wurtzite AlN alloyed with Ca and Ti at 16.7% and 16.7% of the cation sites, respectively, (0001) film, +1% biaxial strain, Al32Ca8Ti8N48 SQS cell, homogeneous polarization switching via the h-BN-like structure by r²SCAN (remark: the same calculation in r2SCAN+rVV10 missed its lab check; real films switch at far lower fields) -> homogeneous-switching coercive field from the path's steepest slope, forward 27.6 MV/cm, intrinsic switching field from the maximum slope of the energy path, backward 25.8 MV/cm
a free-standing (011) film of 8 cation layers cut from polar orthorhombic (Pca21) Hf0.5Zr0.5O2, polar axis c, Hf and Zr in alternate planes, bare by HSE06 on r²SCAN+rVV10 geometries (remark: not checked against measurements) -> ΔE_bulk of the parent phase relative to the m-phase (P21/c) 66.5 meV per cation
reaction Rh(EtCp)* → Rh(cyclo[C(CHCH3)CHCHCHCH])* + H* on Rh(100) by harmonic transition-state theory on RPBE//rev-vdW-DF2 (remark: an adsorbate's ring lies on the surface, and has nearly left its metal) -> log10 of the reverse rate constant in s⁻¹ at 300 °C, per site at unit coverages 5.5
Si(100)-(2×1) with the dangling bond of every dimer atom saturated by one F, C atom (bonded to 3 H and N; C-N 1.45 Å; one of 3 alike) of intact adsorbed HfCp(NMe2)3, coverage = 0.85/nm2 by r²SCAN+rVV10 (remark: partly dissociated, with a bond stretched by over 18%; at best metastable, as a reacted form is lower) -> smallest bond length d(C–H) 1.09 Å, maximum bond distance r_max(C–H) 1.10 Å, z coordinate relative to the highest non-hydrogen atom of the slab without adsorbate 3.0 Å
SiH3(NMe2) adsorbed on diamond(111), with one H on each top C atom, undissociated, 1.14 molecules/nm² by r²SCAN+rVV10 (remark: not checked against measurements) -> electronic adsorption energy ΔE_ads, exothermic negative -0.41 eV
fluorinated (10-10) facet of wurtzite-phase ZnO carrying 11.9 F per square nanometre, ligand transfer F* + PCl3 → Cl* + PFCl2, which hands Cl to a top Zn atom (originally bonded to 4 F and 1 O), 1.34 nm^2 surface supercell by rev-vdW-DF2//r²SCAN+rVV10 (remark: not checked against measurements; the product has a lower form; the surface is metastable, as it has a lower form) -> energy change of reaction, separated reactants to products after desorption 0.12 eV, desorption energy (E_des) of the gas-phase product 0.48 eV
beta-PbF2 (111), reaction Pb(NMe2)* + F* + HNMe2(g) → Pb(NMe2)2* + HF(g) at a top Pb atom (originally bonded to 7 F), 1.35 nm^2 surface supercell by r²SCAN+rVV10 (remark: not checked against measurements; may include a rearrangement of the surface) -> ligand uptake energy (negative = exothermic) 1.24 eV
amorphous In-Ga-Zn-O (In:Ga:Zn = 10:1:1), O atom (bonded to 3 In; 1.79 Å from the defect) at interstitial H (charge +1; as a hydroxyl; nearest metals In at 2.4 Å, In at 2.6 Å, In at 2.7 Å, In at 2.8 Å and In at 3.1 Å) by LAK on r²SCAN geometries (remark: such values missed their lab check; a learned potential made the glass) -> ¹⁷O quadrupolar coupling constant C_Q 3.53 MHz